Calculated properties

HSE03 predicts that the (100) facet of orthorhombic Cd2MgSSe2 (Cmc2_1, #36) (6.3 Å slab) has a theoretical Eg (direct) of 2.989 eV.
r²SCAN+SOC gives the (110) facet of tetragonal intermetallic W2Rh3Zn (P4/mmm, #123) (7.8 Å slab) a density of electronic states g(E) within roughly 0.2 eV on either side of the Fermi level of 0.790 states/eV per atom.
WC predicts that tetragonal intermetallic Mn2Pt3Ni5 (P4/mmm, #123) (remark: doubtful: it includes the strain energy of another functional's geometry) has a ΔEf of -0.05 eV/atom.
DFT-PBEsol gives Cs2SnBr4I2 (I4/mmm) an electron effective mass m* of 0.28 mₑ.
DFT-r2SCAN gives monoclinic strontium molybdenum tungsten sulfide Sr2MoW3S12 (C2, #5) (remark: doubtful) a mh* (harmonic average over directions) of 0.658 mₑ.
BEEF-vdW gives arsenic substituting for silicon in rhombohedral CoZrSiGe (R3m, #160) (12.5% As doping) a density of electronic states g(E) within roughly 0.4 eV on either side of the Fermi level of 0.577 states/eV per atom.
r²SCAN+D3(BJ)-ATM predicts that Rh substituting for Al in chalcopyrite AgAlS2 (I-42d) (1 in 8) (remark: doubtful: it includes the strain energy of another functional's geometry) has a substitution energy of 4.05 eV.
DFT-r2SCAN predicts that Ag3PTe4 (Pmn21) has a V/N of 30.4 A^3/atom.
WC predicts that monoclinic lutetium aluminum tantalum oxide LuAlTa2O8 (P2, #3) (remark: doubtful: it includes the strain energy of another functional's geometry) has an excess enthalpy over a mechanical mixture of P2/c LuTaO4 and P2/c AlTaO4 of 48.75 meV per atom.
DSH predicts that Ag2CuVTe4 (P-42m) has a median optical transition energy E_med of 4.602 eV.
DFT-HSE06 predicts that Ti3VPd8 (C2/m) has a magnetic moment per atom of 0.14 Bohr magnetons per atom.
HSEsol gives MgRh2Si (P4/mmm) a density of electronic states g(E) within roughly 0.4 eV on either side of the Fermi level of 0.277 states/eV per atom.